Within RPBE//rev-vdW-DF2, the reaction Ir(MeCp)(chd)* + O* → Ir(MeCp)* + cyclo[CH(O)CHCH2CH2CHCH]* on Ir(111) (chd: 1,3-cyclohexadiene) (remark: this method puts whole depositions too far uphill) is found to have a reaction energy relative to isolated adsorbed species, without coadsorbate interactions of -1.89 eV. Within HSE06 on r²SCAN geometries, an O atom (neighbours Zn at 1.84 Å (which has 3 O), Zn at 2.01 Å (5 O), In at 2.18 Å (6 O), In at 2.22 Å (6 O); 3.13 Å from the defect) at an O vacancy (charge +2; the missing O was bonded to 1 Ga and 2 Zn; nearest metals Zn at 2.4 Å, Zn at 2.5 Å, Ga at 2.7 Å, In at 2.9 Å and Ga at 3.4 Å) in amorphous multicomponent oxide with In, Ga and Zn cations in a mole ratio of 5:1:3 (remark: such values missed their lab check; a learned potential made the glass; the sign means little, as η is near 1) is found to have a ¹⁷O QCC (C_Q) of 3.43 MHz and an asymmetry parameter η of the electric field gradient tensor of 0.80. gaseous ZrBr2 (name: zirconium dibromide) was studied in ωB97M-V//ωB97X-D3(BJ), where its lowest-energy spin multiplicity equals 3. Within r²SCAN+rVV10, the reaction H* + H* → H2(g) (recombinative desorption) at the two atoms of one dimer (Ge-H and Ge-H) on H-covered Si(001)-2×1 (2.36 nm² cell) is found to have a TS distance between the two H atoms that become bonded of 1.01 Å, a R(Ge-H) in the transition-state geometry, shorter of the two bonds broken of 1.75 Å, a TS bond length of the longer of the two Ge–H bonds that are cleaved of 2.00 Å and a lower bound on the imaginary frequency of the transition state of 1096 cm⁻¹.